First-principles data

## a-SiOₓ, x = 1.5, with a single Mo interstitial, Fermi level at the middle of the band gap
DD-PBE0 on r2SCAN geometries results
remark: not checked against measurements; the glass is a bond-switching model; no lower charge was tried
lowest-energy charge state: 0.00 e

## 3C-silicon carbide [F-43m, No. 216], substitutional H on the C site, q = 0, 1 unpaired e⁻, off-site H
hybrid DFT (HSE06) results
remark: from a small supercell, whose images affect the defect strongly
smallest eigenvalue of the on-site force-constant matrix of H: 3.0 eV/Å²
on-site IFC of H (intermediate axis): 4.1 eV/Å²
maximum principal value of the onsite force-constant tensor Φ_ii of the hydrogen atom: 5.3 eV/Å²

## clean Ru(0001) surface, reaction Ru(EtCp)2 → Ru(EtCp)* + EtCp* (Ru(EtCp)2 = bis(ethylcyclopentadienyl)ruthenium), 1.01 nm² surface unit cell, gas-phase pressure of 10 Pa
transition-state theory on optB88-vdW//r2SCAN+rVV10 results
remark: r2SCAN+rVV10 missed its lab check on sticking probabilities; a higher saddle may lie on the way; a structure isn't fully relaxed; crowded by its periodic images; the adsorbed molecule has a nearly broken bond; with estimated vibrations
log10 of the site-normalised net rate (s⁻¹) at 150 °C, parallel reactions not considered: -2.5
log10 of the site-normalised net rate (s⁻¹) at 250 °C, parallel reactions not considered: 0.4
log10 of the site-normalised net rate (s⁻¹) at 350 °C, parallel reactions not considered: 2.4
log10 of the site-normalised net rate (s⁻¹) at 450 °C, parallel reactions not considered: 3.7

## H-terminated Si(100)-(2×1) (one H per dimer atom), C atom (in C5H5Co; bonded to H, 2 C and Co; one of 5 alike) of the adsorbed product of the step Si-H* + CoCp2 → Si-Co(C5H5)* + CpH, θ = 0.85 nm⁻²
HSE06 ΔSCF on r2SCAN+rVV10 geometries results
remark: not checked against measurements; the product may have lower forms; less sure, as electrons probably drifted into a level that the hole pulls down
XPS chemical shift of C 1s vs. C bonded to 4 H in CH4(g): -1.47 eV

## SiGe (F-43m) with In on 1.56% of the Si sites (3.7×10²⁰ cm⁻³), ordered alloy, periodic array of neutral dopants, at the undoped r2SCAN lattice, no spin-orbit coupling
DFT (r2SCAN) results
remark: not checked against measurements
host-core-aligned shift of the valence band maximum (VBM) with doping: 0.111 eV
valence-band-edge spectral weight after doping: 87 %
indium character of the valence band edge: 4.4 %
doping-induced conduction band edge shift (aligned at the host cores): 0.025 eV
spectral weight retained by the conduction band edge: 99 %
In character of the CBM: 0.5 %

## AlN(0001) with its top Al layer fully capped by NH2 and NH3 in a 3:1 ratio, surface N atom (bonded to 2 H and Al, and to Ga of the adsorbate; accepting 2 H bonds from N, donating 2 H bonds to N; 0.1 Å above the adsorbate-free surface's top heavy atom) beside intact adsorbed GaMe3, θ = 1.00 nm⁻²
r2SCAN ΔSCF on r2SCAN+rVV10 geometries results
remark: its lab check passed, but had no case like this; the slab has an unscreened polarization field
final-state relaxation term in BE(N 1s) − BE(substrate N 1s): 0.53 eV

## non-crystalline Al2O3 carrying 7.2 fluorine atoms per nm² of surface, N atom (bonded to 2 C and Si, and to Al of the surface) of intact adsorbed SiH(NMe2)3, θ = 0.90 nm⁻²
PBEsol ΔSCF on r2SCAN+rVV10 geometries results
remark: its lab check passed, but had no case like this; one small patch, and a learned potential made the glass; the surface is metastable, as it has a lower form
nitrogen 1s ionisation energy referred to the adsorbate-free surface's vacuum level after calibration against a single measured line: 406.05 eV

## rutile TiO2 with 2 N for O and 1 O vacancy in 16 formula units, lowest arrangement found, stress-free, space group Cm
DFT-PBEsol results
remark: not checked against measurements
calculated E_g: 1.8 eV

## tetragonal (P42/nmc) HfO2 with Tm on 12.5% of the cation sites and compensating vacancies on 3.12% of the O sites, stress-free, one quasi-random Hf28Tm4O62 cell
hybrid DFT (HSE06) results
remark: not checked against measurements; the tetragonal cell is distorted, and is tetragonal only on average; the cell is held, and may deform if free; nearer to cubic than to tetragonal
average high-frequency dielectric constant ε_∞: 4.35

## aluminum arsenide [F-43m, No. 216], full screw dislocation, Burgers vector 1/2⟨110⟩, line along ⟨110⟩, core structure: shuffle set, in the middle of a six-membered ring, dipole array with cores 20 Å apart
DFT (r2SCAN) results
remark: not checked against measurements
d_min(Al-As) at the core: 2.39 Å
upper limit of the aluminum–arsenic bond lengths at the core: 2.67 Å

## bare TiN(100), reaction MoO2Cl* → MoO2* + Cl* (further dissociation; following MoO2Cl2 → MoO2Cl* + Cl*; the grafted Mo is bonded to one N and one Ti of the surface), 1.16 nm² cell
r2SCAN+rVV10 results
remark: other bonds change too
transition-state interatomic distance of the Mo–Cl bond broken in the reaction: 3.76 Å
lower bound on ν_imag at the transition state: 38 cm⁻¹

## clean Mo(110) surface, reaction Mo(PhEt)2 → C16H19Mo* + H* (by C-H scission; Mo(PhEt)2 = bis(ethylbenzene)molybdenum) at a full inhibitor layer of trimethoxy(propyl)silane (bound by Si(nPr)(OMe)3 → SiC5H13O2* + CH2O* + ½ H2; 2.0 per nm²), 1.54 nm² surface unit cell, gas-phase pressure of 10 Pa
transition-state theory on rev-vdW-DF2//r2SCAN+rVV10 results
remark: not checked against measurements; an unconfirmed saddle; with estimated vibrations
activation energy for reaction out of the adsorbed state from the Arrhenius equation at 250 °C: 1.09 eV
log10 of the rate constant from the adsorbed state in s⁻¹ at 250 °C: 2.0
log10(k_rev/s⁻¹) at 250 °C: 2.1
log10 of the reactive sticking probability at 250 °C: -10.4

## wurtzite-type AlN containing O at 6.25% of anion sites and charge-balancing cation vacancies at 2.08% of cation sites, (0001) film at -1% biaxial strain, Al47N45O3 cell, single domain
DFT (r2SCAN) results
remark: the same calculation in r2SCAN+rVV10 missed its lab check
piezoelectric strain coefficient d33,f of a clamped thin film, normal to the film plane: 3.21 pm/V

## amorphous InGaZnO4 (cooled at 270 K/ps), O atom (bonded to 2 In and 1 Zn; 3.50 Å from the defect) at an O vacancy (charge +2; the missing O was bonded to 1 In, 2 Ga and 1 Zn; nearest metals Ga at 2.1 Å, In at 2.2 Å, Ga at 2.3 Å, Zn at 2.4 Å and Ga at 3.6 Å)
LAK on r2SCAN geometries results
remark: such values missed their lab check; a learned potential made the glass
¹⁷O quadrupolar coupling constant C_Q: 5.07 MHz

## diamond(111), with one H on each top C atom, reaction C-H* + SiMe3(NMe2) → C-SiMe3* + HNMe2 (ligand exchange on a hydrogen-ended surface), cell cross-section 0.88 nm² parallel to the surface
ωB97M-V//r2SCAN+rVV10 results
remark: not checked against measurements; a structure isn't fully relaxed
barrier height referenced to the adsorbed state: 4.45 eV
transition-state energy relative to the separated reactants: 3.85 eV
reverse activation energy from the adsorbed products: 2.96 eV
E_a,overall incl. desorption (largest energy increase from any state to a later one): 4.45 eV

## an isolated pair of neutral Ar and Te atoms, lowest electronic state found, the interaction energy over the bare nuclei's repulsion
scalar-relativistic r2SCAN results
remark: not checked against measurements
screening function φ(2 Å): 0.000571
screening function φ(2.2 Å): 0.000352
screening function φ(2.4 Å): 0.000267
screening function φ(2.6 Å): 0.000172
screening function φ(2.8 Å): 9.38e-05
screening function φ(3 Å): 4.82e-05

## gas-phase dissociative electron attachment e⁻ + SiCl2(SMe2) → SiCl(SMe2) + Cl⁻
r2SCAN-D4//ωB97X-D3(BJ) results
remark: not checked against measurements
thermochemical threshold at 0 K: 0.62 eV

## amorphous indium-zinc oxide (1:3 In:Zn), Zn atom (bonded to 4 O; 2.44 Å from the defect) at interstitial H (charge -1; as a hydroxyl; nearest metals Zn at 2.2 Å, Zn at 2.4 Å, Zn at 2.4 Å, Zn at 2.4 Å and Zn at 2.4 Å)
DFT (r2SCAN) results
remark: not checked against measurements; a learned potential made the glass; it may ionize in a larger cell; metals trap two of the electrons, and in HSE06 such forms are almost never as stable as charge +1; without the cell's charged background, about 0.2 eV higher per unit of positive charge; with the core hole its sign may differ
initial-state Zn 1s core-level binding energy shift relative to the Zn average in the defect-free film: 0.58 eV
Zn 1s BE shift (initial state only, same atom, defective minus pristine): 0.22 eV

## amorphous indium-zinc oxide (2:1 In:Zn), In atom (bonded to 6 O; 3.16 Å from the defect) at interstitial H (charge +1; as a hydroxyl; nearest metals In at 2.6 Å, Zn at 2.6 Å, In at 2.7 Å, In at 3.1 Å and In at 3.2 Å)
HSE06 on r2SCAN geometries results
remark: such values missed their lab check, which had only other elements; a learned potential made the glass; includes a lasting rearrangement of the glass; the sign means little, as η is near 1
QCC C_Q for In-115: -301 MHz

## gas-phase dissociative ionization e⁻ + IrCp(OH2) → IrCp + H2O⁺ + 2 e⁻
B2GP-PLYP-D3(BJ)//ωB97X-D3(BJ) results
remark: not checked against measurements; a ground state's spin is unsure
thermochemical threshold at 0 K: 13.39 eV

## hydroxylated m-ZrO2(-111) with 4.5 × 10¹⁴ bridging OH/cm², reaction O-H* + HfCp(NMe2)3 → O-Hf(NMe2)3* + CpH (HfCp(NMe2)3 = (cyclopentadienyl)tris(dimethylamido)hafnium), cell footprint 1.33 nm²
ωB97M-V//r2SCAN+rVV10 results
remark: not checked against measurements; other bonds change too
energy change of reaction from isolated reactants to adsorbed products: -3.11 eV
reaction energy including product desorption, relative to the separated reactants: -2.48 eV
desorption energy of the gaseous by-product: 0.63 eV

## HCl on the clean rutile GeO2(110) surface, coverage 0.93 per nm², reacted: split into Cl (on Ge) and H (on O), 1 Cl-H bond opened
rev-vdW-DF2//r2SCAN+rVV10 results
remark: not checked against measurements; depends on the slab's thickness
reactive adsorption energy E_ads vs. gas-phase adsorbate (more negative = stronger binding): -1.59 eV

## gas-phase reaction Si(SiH3)F3 → SiF3 + SiH3
a collision-limit estimate on r2SCAN-D4//PBE0-D3(BJ) results
remark: not checked against measurements
upper limit of log10 k∞ (k∞ in s⁻¹) at 200 °C: -17.0
upper limit of log10 k∞ (k∞ in s⁻¹) at 300 °C: -10.9
upper limit of log10 k∞ (k∞ in s⁻¹) at 400 °C: -6.6

## initially clean wurtzite-structure ZnO(10-10) after S-for-O substitution at 4.5 nm⁻², simulation cell with a 1.34 nm² cross-section parallel to the surface
r2SCAN+rVV10 results
remark: from a provisional projection
S-Zn ICOHP (avg.), added S attached to 3 Zn: -2.47 eV
mean S-Zn bond order (ICOBI) for added S bonded to 3 Zn: 0.41